Calculated properties

GLLB-SC gives C₇H₆N₂ (space group P2₁) an electron band mass of 3.38 m_e.

DFT (r2SCAN) predicts that Pt₂BaSi (space group Pmmn) (on the lattice of BaCo2Si) has a ⟨dNN⟩ of 2.645 angstrom and an average of the 6 shortest interatomic distances from the Pt site of 2.570 angstrom.

hybrid DFT (HSE06) gives delafossite CuAlO2 (space group R-3m) (-2% uniaxial strain along [0001]) a calculated VBM–CBM gap of 3.7 eV.

M05-2X gives CuBSSe (space group Cc) (at 16 GPa) a calculated direct band gap of 4.464 eV.

r²SCAN+SOC predicts that AuAg₂ (space group P3̄m1) has a density of states within about 0.2 eV of the Fermi energy of 0.262 states/eV per atom.

TASK gives CH₃BrClF (space group Pnma) (remark: doubtful: the result may have an error that comes from the set-up or the analysis) an electron band mass of 4.34 m_e.

WC predicts that Ga₂Ru (space group P4/mmm) has a density of states within about 0.2 eV of the Fermi energy of 0.487 states/eV per atom and an average Fermi velocity of 4.765 10⁵ m/s.

hybrid DFT (HSE06) gives Pt₂InYO₇ (space group Imma) a ΔHf of -1.6 eV atom⁻¹.

hybrid DFT (HSE06) gives Bi₂CuK₅ (space group R3̄m) an a of 6.059 angstrom, a unit-cell edge length c of 28.85 angstrom, a D_calc of 3.676 g/cm^3 and a ⟨dNN⟩ of 3.242 angstrom.

MACE-MPA-0+D3(BJ) (machine-learned potential) gives LaAgSeTe (space group R-3m) a minimum optical phonon frequency ω_min at the Γ point (imaginary modes negative) of 15.18 cm-1.

PET-OMat-S (machine-learned potential) gives GaCoMoC (space group P3̄m1) a compression modulus of 176 GPa.

DFT (PBEsol) predicts that FePS (space group P2₁/c) has a Debye temperature from elastic constants of 761.4 K.

SevenNet-l3i5 (machine-learned potential) predicts that Al₂PdF₅ (space group P4/mmm) has a minimum optical phonon frequency ω_min at the Γ point (imaginary modes negative) of -270.6 cm-1.

DFT (LDA) gives a sheet of SnZrS2Se2 a calculated VBM–CBM gap of 0.0 eV.

hybrid DFT (HSE06) predicts that Sb2TeO6 (space group Cmce) has a calculated VBM–CBM gap of 1.9 eV.

DFT (PBEsol) gives InSc₃N₄ (space group Pm3̄m) (+2% biaxial strain in the (001) plane) a V/N of 12 A^3/atom.

DFT (PBEsol) predicts that NiIrRu₄ (space group P3m1) has a V/N of 13 A^3/atom.

hybrid DFT (HSE06) predicts that Bi₂Ca₂SrBaO (space group I4mm) (on the lattice of BaSrCa2Sb2O) has a ⟨dNN⟩ of 2.814 angstrom and an average of the 9 shortest interatomic distances from the Bi site of 3.423 angstrom.

DFT (PBEsol) predicts that Ni2AgS4 (space group P2/m) has a V/N of 17 A^3/atom.

WC gives FeSi (space group P6₃/mmc) (started as wurtzite) a total magnetic moment per atom of 0.7 μB per atom. As measured, FeSi (phase not stated) has a saturation moment per atom of 0.1 μB (5 K, disordered alloy, per Fe atom, magnetisation measurements).

DFT (PBEsol) gives Ti3VCN (space group Amm2) a ΔHf of -1.0 eV atom⁻¹.

WC predicts that CrMgF₅ (space group C2/c) (spins parallel) has a total magnetic moment per atom of 0.4 μB per atom.

SevenNet-0 (machine-learned potential) gives Al₁₅AgNi₂Nb₃ (space group Cm) a V/N of 16 A^3/atom.

DFT (r2SCAN) predicts that InNaCs₂F₆ (space group Fm3̄m) has a Hill-averaged shear modulus GH of 21.81 GPa, a VRH Young's modulus of 55.46 GPa, a C11 of 65.94 GPa, a C12 of 27.64 GPa and a C44 of 23.80 GPa.

MACE-MPA-0 (machine-learned potential) gives PbCuHf (space group Pnma) (-2% biaxial strain in the (100) plane) (remark: doubtful: it relaxed to a cell whose proportions differ from the given one's by over 8%) a V/N of 20 A^3/atom.

HSE06@PBE predicts that Al₄Ga₂P₃As₃ (space group Pm) has a calculated VBM–CBM gap of 2.0 eV.

MACE-MPA-0 (machine-learned potential) predicts that Hg8SeTe7 (space group Fmm2) has a Hill-averaged shear modulus GH of 14.24 GPa, a VRH Young's modulus of 37.90 GPa, a Poisson's ratio (Voigt–Reuss–Hill average) of 0.331, a vL (polycrystal) of 2.766 km s⁻¹, a S-wave velocity of the polycrystalline material of 1.390 km s⁻¹ and a Debye temperature from elastic constants of 140.2 K.

HSE12+SOC predicts that SnPbS₃ (space group Cmcm) has a V/N of 24 A^3/atom.

DFT (PBEsol) gives Bi₂NiMn₆ (space group P6̄2m) (-2% biaxial strain in the (10-10) plane) a density of states within about 0.2 eV of the Fermi energy of 0.616 states/eV per atom, a highest spin magnetic moment among all atomic sites of 3.293 μ_B, an E_strain of 3.738 meV atom⁻¹ and an average of the two in-plane principal stresses (tension taken as positive) of -1.990 GPa.

DFT (r2SCAN) predicts that Zn₃BeSe₂Te₂ (space group Pmm2) has a ΔHf of -0.7 eV atom⁻¹.

rev-vdW-DF2 gives ZrNb₂SeTe₅ (space group P3m1) (-2.4% biaxial strain in the (0001) plane) a V/N of 26 A^3/atom.

DFT (r2SCAN) gives MgZn7Te8 (space group I-42m) a directional harmonic mean hole mass ⟨1/mh*⟩⁻¹ of 0.251 m_e.